Compound & Symmetry & System & Functional & Remark & Result \\
\hline
Nb5Al & Cmmm & (010) surface, 20.4 Å film & HSEsol & - & theoretical energy band gap 0.0 eV \\
Sn3Ni2RhLa3 & - & (10-10)-oriented film, about 13 Å thick (on the ordered crystal's own axes) & HSE06 & - & theoretical energy band gap 0.0 eV \\
WLuO4Cl & #2 & neutral Lu-site vacancy, 42-atom cell, from the pure elements & r2SCAN & doubtful: it includes the strain energy of another functional's geometry & energy of formation 13.8 eV \\
PtB & #139 & (100) facet, 3.8 Å film & TM & doubtful & electronic DOS in a window of about ±0.2 eV centered on the Fermi energy 0.482 states/eV per atom \\
Cu2I4BrCl & #6 & - & LDA & - & harmonic average of the effective mass of holes over crystal directions 0.897 m_e; Hill shear modulus 12.11 GPa; E_Hill 32.02 GPa; highest phonon frequency at q = 0 for the cell used in the calculation 236.5 1/cm; ΔH_mix relative to CuI2Br (P21/m) and CuI2Cl (P21/m) 2.153 meV/atom; ν_VRH 0.322 \\
Sc4S5Se & C2/m & - & HSE06 & - & theoretical smallest direct gap 1.025 eV \\
VInO4-V & - & - & LDA & - & theoretical widest gap in the density of states around E_F 1.628 eV; theoretical energy separation between the highest filled and lowest empty states 1.628 eV \\
Ba3Sr2In4 & P-3m1 & - & MACE-MPA-0 (machine-learned potential) & - & average volume per atom 39 Å³/atom \\
AlInSc2N4 & #123 & (110) facet, 6.7 Å film & HSE06 & - & electron affinity 3.0 eV \\
GaPdLa & #157 & - & rev-vdW-DF2 & - & electronic DOS in a window of about ±0.4 eV centered on the Fermi energy 0.617 states/eV per atom \\
Y2MgCa & #123 & (110) facet, 5.3 Å film & WC & - & work function Φ 2.3 eV \\
B2 InPd & - & Ca incorporated on the In sublattice, 1 in 16 & WC & - & electronic DOS in a window of about ±0.4 eV centered on the Fermi energy 0.367 states/eV per atom \\
Sn2Pd3Mg2 & #160 & (11-20) facet, 9.0 Å film & r2SCAN & - & surface formation energy 1.0 J m⁻² \\
Y6In2N & Fm-3m & Ge substituting for In, 1 in 8 & rMS-RPBEl & - & electronic DOS in a window of about ±0.4 eV centered on the Fermi energy 0.757 states/eV per atom \\
ordered In0.5Al0.5As & #156 & Si incorporated on the Al sublattice, 1 in 9 & MS2 & doubtful: it includes the strain energy of another functional's geometry & substitution energy 2.1 eV \\
Ca2W2N5 & C2/m & - & rMS-RPBEl & doubtful: it includes the strain energy of another functional's geometry & formation energy -0.6 eV/atom \\
Al2NbHf3C2 & #156 & (11-20) facet, 4.8 Å film & HISS & - & electronic DOS in a window of about ±0.2 eV centered on the Fermi energy 0.502 states/eV per atom \\
triclinic CaGe2O5 & - & Rh incorporated on the Ge sublattice (site 1 of 3), 1 in 8 & HSE06 & - & theoretical widest gap in the density of states around E_F 2.216 eV; theoretical energy separation between the highest filled and lowest empty states 2.216 eV; total spin magnetic moment of the cell 1 μB; maximum site-projected spin moment 0.529 μB \\
Sn4Ca4SrBa3 & #6 & - & PBEsol & - & formation energy -0.7 eV/atom \\
TaNbC2 & P-6m2 & neutral Nb interstitial, 32-atom cell, from the pure elements & PBEsol & doubtful & energy of formation 4.2 eV \\
hexagonal LaH3O3 & - & (0001) facet, 7.6 Å film & MS1 & - & surface formation energy 0.5 J m⁻² \\
Ni5Ru2Ge2Si2 & #156 & neutral Ni-site vacancy (next to 3 Ge, 5 Ni, 3 Ru and 3 Si), 33-atom cell, from the pure elements & r2SCAN & - & energy of formation 1.1 eV \\
Al5Fe2Ti & #139 & Ga incorporated on the Al sublattice (13-fold site), 1 in 20 & r2SCAN & - & a 3.847 Å; cell length c 15.23 Å; avg. dopant–NN distance (13 neighbors) 2.778 Å; change in average atomic volume -0.091 % \\
Fe2LaC2 & #70 & (010) facet, 6.4 Å film & PET-OMat-S (machine-learned potential) & - & surface formation energy 1.2 J m⁻² \\